First-principles data

Q: What does HSE06 on r2SCAN geometries give for an In atom (neighbours O at 2.08, 2.09, 2.21, 2.23, 2.29 and 2.56 Å; nearest metal Zn at 2.84 Å; 5.76 Å from the defect) at an O vacancy (charge +1; the missing O was bonded to 1 In, 1 Ga and 1 Zn; nearest metals In at 2.3 Å, Zn at 2.6 Å, Zn at 2.8 Å, Ga at 2.9 Å and In at 3.1 Å) in low-density a-InGaZnO4 (ρ = 5.24 g/cm³) (remark: a learned potential made the glass; it may ionize in a larger cell; this form is never the stable one in HSE06)?
A: The net s spin on the atom (in its PAW sphere) is 0.003 electrons, the net p spin on the atom (in its PAW sphere) is 0.000 electrons and the net d spin on the atom (in its PAW sphere) is 0.000 electrons.

Task: estimate the r²SCAN result for an In atom (neighbours O at 2.04, 2.09, 2.10, 2.19 and 2.28 Å; nearest metal Ga at 3.10 Å; 5.02 Å from the defect) at an O vacancy holding one H (charge 0; as H on metal; the missing O was bonded to 3 Ga; nearest metals Ga at 1.8 Å, Ga at 1.8 Å, Ga at 2.0 Å, Ga at 3.5 Å and Zn at 3.5 Å) in a-In–Ga–Zn–O with cation ratio In:Ga:Zn = 1:3:2 (remark: a learned potential made the glass; it may ionize in a larger cell; this form is never the stable one in HSE06).
Answer: net s spin on the atom (in its PAW sphere) 0.007 electrons, net p spin on the atom (in its PAW sphere) 0.003 electrons and net d spin on the atom (in its PAW sphere) 0.001 electrons

Q: What does LAK on r2SCAN geometries give for a Ga atom (neighbours O at 1.82, 1.85, 1.93 and 2.12 Å; nearest metal Ga at 2.78 Å; 1.74 Å from the defect) with the most spin in its sphere at an O vacancy (charge +1; the missing O was bonded to 2 Ga and 1 Zn; nearest metals Ga at 1.6 Å, Ga at 1.7 Å, Zn at 2.2 Å, Ga at 2.9 Å and Ga at 3.2 Å) in amorphous ternary oxide containing gallium and zinc in a mole ratio of 5 to 1 (remark: a learned potential made the glass; this form is never the stable one in HSE06)?
A: The net s spin on the atom (in its PAW sphere) is 0.064 electrons, the net p spin on the atom (in its PAW sphere) is 0.055 electrons and the net d spin on the atom (in its PAW sphere) is 0.010 electrons.

Q: What does LAK on r2SCAN geometries give for an H atom (neighbours Ga at 1.61 Å (which has 3 O); nearest O at 2.63 and 2.90 Å) at an O vacancy holding one H (charge 0; as H on metal; the missing O was bonded to 1 In, 1 Ga and 2 Zn; nearest metals Ga at 1.8 Å, Zn at 2.3 Å, In at 2.5 Å, Zn at 2.5 Å and Ga at 3.4 Å) in a-In–Ga–Zn–O with cation ratio In:Ga:Zn = 1:1:2 (remark: a learned potential made the glass; this form is never the stable one in HSE06)?
A: The net s spin on the atom (in its PAW sphere) is 0.009 electrons.

Task: estimate the r²SCAN result for a Zn atom (neighbours O at 1.92, 1.93 and 2.03 Å; nearest metal Zn at 2.59 Å; 1.8 Å from the defect) with the most spin in its sphere at an O vacancy (charge +1; the missing O was bonded to 2 In and 2 Zn; nearest metals Zn at 1.8 Å, Zn at 2.3 Å, In at 2.4 Å, In at 2.6 Å and Zn at 2.8 Å) in amorphous ternary oxide containing indium and zinc in a mole ratio of 1 to 3 (remark: a learned potential made the glass; it may ionize in a larger cell; this form is never the stable one in HSE06).
Answer: net s spin on the atom (in its PAW sphere) 0.069 electrons, net p spin on the atom (in its PAW sphere) 0.055 electrons and net d spin on the atom (in its PAW sphere) -0.005 electrons

Q: What does LAK on r2SCAN geometries give for a Zn atom (neighbours O at 1.88, 1.88 and 1.90 Å; nearest metal Zn at 2.80 Å; 1.69 Å from the defect) at an O vacancy holding one H (charge 0; as H on metal; the missing O was bonded to 1 Ga and 3 Zn; nearest metals Zn at 1.6 Å, Zn at 1.7 Å, Zn at 1.8 Å, Zn at 3.5 Å and Zn at 3.5 Å) in a-In–Ga–Zn–O with cation ratio In:Ga:Zn = 1:3:6 (remark: a learned potential made the glass; this form is never the stable one in HSE06)?
A: The net s spin on the atom (in its PAW sphere) is -0.005 electrons, the net p spin on the atom (in its PAW sphere) is 0.005 electrons and the net d spin on the atom (in its PAW sphere) is 0.016 electrons.

Q: What does HSE06 on r2SCAN geometries give for an O atom (neighbours In at 2.10 Å (which has 6 O), Zn at 2.17 Å (5 O), In at 2.29 Å (5 O), In at 2.35 Å (4 O); 2.88 Å from the defect) at an O vacancy (charge +1; the missing O was bonded to 2 In and 2 Zn; nearest metals In at 2.3 Å, In at 2.3 Å, Zn at 2.7 Å, Zn at 3.1 Å and In at 3.7 Å) in a-In–Ga–Zn–O with cation ratio In:Ga:Zn = 2:1:2 (remark: a learned potential made the glass; it may ionize in a larger cell; this form is never the stable one in HSE06)?
A: The net s spin on the atom (in its PAW sphere) is 0.010 electrons and the net p spin on the atom (in its PAW sphere) is 0.041 electrons.

Task: estimate the HSE06 on r2SCAN geometries result for a Ga atom (neighbours O at 1.83, 1.88, 1.89 and 2.28 Å; nearest metal Zn at 2.83 Å; 1.8 Å from the defect) at an O vacancy (charge +1; the missing O was bonded to 1 In and 2 Ga; nearest metals Ga at 1.8 Å, In at 1.9 Å, Ga at 2.9 Å, In at 3.0 Å and Zn at 3.3 Å) in a-In–Ga–Zn–O with cation ratio In:Ga:Zn = 4:2:3 (remark: a learned potential made the glass; this form is never the stable one in HSE06).
Answer: net s spin on the atom (in its PAW sphere) 0.034 electrons, net p spin on the atom (in its PAW sphere) 0.063 electrons and net d spin on the atom (in its PAW sphere) 0.014 electrons

Q: What does r²SCAN give for an O atom (neighbours Ga at 1.83 Å (which has 4 O), Ga at 1.92 Å (3 O), In at 2.14 Å (4 O); 2.86 Å from the defect) at an O vacancy (charge +1; the missing O was bonded to 3 Ga; nearest metals Ga at 1.9 Å, Ga at 2.2 Å, Ga at 2.2 Å, Ga at 3.3 Å and In at 3.3 Å) in amorphous ternary oxide containing indium and gallium in a mole ratio of 1 to 1 (remark: a learned potential made the glass; it may ionize in a larger cell; this form is never the stable one in HSE06)?
A: The net s spin on the atom (in its PAW sphere) is 0.009 electrons and the net p spin on the atom (in its PAW sphere) is 0.033 electrons.

Q: What does HSE06 on r2SCAN geometries give for an O atom (neighbours Ga at 1.85 Å (which has 4 O), Ga at 1.87 Å (4 O), Ga at 1.88 Å (3 O); 3.3 Å from the defect) at an O vacancy holding one H (charge 0; as H on metal; the missing O was bonded to 3 Ga; nearest metals Ga at 1.7 Å, Ga at 1.7 Å, Ga at 2.0 Å, Ga at 3.3 Å and Zn at 3.4 Å) in amorphous ternary oxide containing gallium and zinc in a mole ratio of 2 to 1 (remark: a learned potential made the glass; this form is never the stable one in HSE06)?
A: The net s spin on the atom (in its PAW sphere) is 0.006 electrons and the net p spin on the atom (in its PAW sphere) is 0.025 electrons.

Q: What does r²SCAN give for an In atom (neighbours O at 2.10, 2.12, 2.16, 2.19, 2.20 and 2.23 Å; nearest metal Ga at 2.92 Å; 4.33 Å from the defect) at an O vacancy (charge +1; the missing O was bonded to 1 In and 2 Ga; nearest metals In at 1.7 Å, Ga at 2.0 Å, Ga at 2.0 Å, Ga at 3.6 Å and Ga at 3.8 Å) in a-In–Ga–Zn–O with cation ratio In:Ga:Zn = 1:2:1 (remark: a learned potential made the glass; this form is never the stable one in HSE06)?
A: The net s spin on the atom (in its PAW sphere) is 0.002 electrons, the net p spin on the atom (in its PAW sphere) is -0.001 electrons and the net d spin on the atom (in its PAW sphere) is 0.001 electrons.

Task: estimate the LAK on r2SCAN geometries result for an O atom (neighbours Zn at 1.96 Å (which has 4 O), In at 2.11 Å (6 O), Zn at 2.13 Å (5 O), In at 2.14 Å (4 O); 3.0 Å from the defect) at an O vacancy (charge +1; the missing O was bonded to 3 In and 1 Zn; nearest metals Zn at 1.8 Å, In at 2.3 Å, In at 2.5 Å, In at 2.8 Å and In at 2.9 Å) in a-In–Ga–Zn–O with cation ratio In:Ga:Zn = 5:1:6 (remark: a learned potential made the glass; it may ionize in a larger cell; this form is never the stable one in HSE06).
Answer: net s spin on the atom (in its PAW sphere) 0.007 electrons and net p spin on the atom (in its PAW sphere) 0.074 electrons